DFT results

rhombohedral perovskite LaAlO3, (Sr_La + V_O) complex | HSE06 (remark: a level of Sr_La–v_O may be missing) | complex binding energy (positive means attraction) for Fermi level at the valence band maximum 0.08 eV | complex binding energy (positive means attraction) for Fermi level in the middle of the gap 0.39 eV | complex binding energy (positive means attraction) for Fermi level at the conduction band minimum -0.08 eV
diamond (C), (P_C + P_C) complex | HSE06 (remark: P_C–P_C(-1) is lower with its parts further apart) | complex binding energy (positive means attraction) for Fermi level at the conduction band minimum 0.32 eV
monoclinic ZrO2 [P2_1/c, No. 14], (Ca_Zr + N_O) complex | PBE0 (remark: the host may rearrange around Ca_Zr–N_O(0)) | complex binding energy (positive means attraction) for Ca_Zr⁻² + N_O⁺² ⇌ (Ca_Zr–N_O)⁰ 1.27 eV
baddeleyite-type HfO2, (Ba_Hf + C_O) complex | HSE06 (remark: the host may rearrange around Ba_Hf–C_O(+4); Ba_Hf–C_O(+4) may not be converged; the host may rearrange around C_O(+6); C_O(+6) may not be converged) | complex binding energy (positive means attraction) for Ba_Hf⁻² + C_O⁺⁶ ⇌ (Ba_Hf–C_O)⁺⁴ 4.23 eV